We ran LDA on perovskite CaTiO3:Bi,Sc (4 Bi_Ca + 4 Sc_Ti per 8 f.u.) (one SQS realization, stress-free, space group Cc, pseudocubic lattice axes a ≤ b ≤ c, monodomain at 0 K, mechanically clamped) (remark: the same calculation in r2SCAN+rVV10 missed its lab check; the perovskite cell's tilts and polarity may come from its cation order; the cell is polar, so this may be a frozen ferroelectric's response; r2SCAN+rVV10 overestimates undoped CaTiO3's permittivity) and found that its mean static relative permittivity is 49.3, its static dielectric constant ε0 in the a direction is 46.0, its static permittivity in the b direction is 46.0 and its static dielectric constant along c is 55.9.